Task: estimate the r²SCAN ΔSCF on r²SCAN+rVV10 geometries result for a surface Hf atom (bonded to 5 F and 3 O; 2.0 Å below the adsorbate-free surface's top heavy atom) beside intact adsorbed SiMe3(OMe) on fluorinated (-111) facet of m-HfO2 (θ_F = 18.3 nm⁻²) (coverage 0.76 per nm²) (remark: its lab check passed, but had no case like this; the surface is metastable, as it has a lower form; its calibration, in a metal, may not carry over; a bond of the surface opens; less sure for a transition metal in a compound).
Answer: core-level Hf 4f7/2 binding energy (from the vacuum level of the adsorbate-free surface, calibrated to one measured line) 24.58 eV